Calculated properties

1. clean m-ZrO2(-111), surface Zr atom (bonded to 5 O, and to O of the adsorbate; 1.1 Å below the adsorbate-free surface's top heavy atom) beside intact adsorbed EtCOOH, adsorbate coverage of 0.75 per nm²: r2SCAN on r2SCAN+rVV10 geometries (remark: at best metastable, as a reacted form is lower; a bond of the surface opens) ground-state QTAIM charge of Zr 2.64 e, Bader charge on Zr in the core-hole state, including the charge of the hole 2.68 e